DFT results

| Compound | Symmetry | Method | Compression modulus [GPa] |
|---|---|---|---|
| Cs<sub>2</sub>NaAs<sub>3</sub>O<sub>9</sub> | P2<sub>1</sub>3, #198 | r²SCAN | 16 |
| KMnFeO<sub>4</sub> | P2<sub>1</sub>/m, #11 | r2SCAN+U | 84 |